DFT results

According to r2SCAN+rVV10, SrCaPbCl6 (space group P42nm) has an electron effective mass for density of states calculations of 9.8 m_e, an effective density of states for electrons at room temperature of 7.7e+20 per cm³, a ΔE to next CB of 0.00 eV, an effective mass of holes of 2.1 m_e, a DOS effective mass m*_DOS (holes) of 7.5 m_e and a valence-band effective DOS at room temperature of 5.1e+20 per cm³.